Task: estimate the DFT-PBEsol result for NbTi2Si2Ge in P2/m (+4.5% biaxial strain in the (001) plane, other dimensions held).
Answer: theoretical band-gap energy 0.0 eV

Q: What does DFT (r2SCAN) give for Li2TaNbO6 in R-3?
A: The theoretical band-gap energy is 3.3 eV.

Q: What does DFT-PBEsol give for AlN in F-43m (+1.5% uniaxial strain along [111])?
A: The theoretical band-gap energy is 3.1 eV.
When unstrained AlN (zincblende, F-43m) is measured, the band gap is 5.34 eV.

Q: What does HSE03 give for Ge3SeTe2 in C2/m (under 2 GPa)?
A: The theoretical band-gap energy is 0.3 eV.

Task: estimate the HSEsol result for In2S in Pn-3m.
Answer: theoretical band-gap energy 0.0 eV

Task: estimate the PBE+D3(BJ) result for Cu2In5 in I4/mmm (under 8 GPa).
Answer: theoretical band-gap energy 0.0 eV

Q: What does mBJ give for MgCdZnO3 in P2_1 ((001) biaxial strain, ε_∥ = +3%, ε_⊥ = 0)?
A: The theoretical band-gap energy is 2.7 eV.

Q: What does hybrid DFT (HSE06) give for Al5PAs3Sb in Cm?
A: The theoretical band-gap energy is 1.7 eV.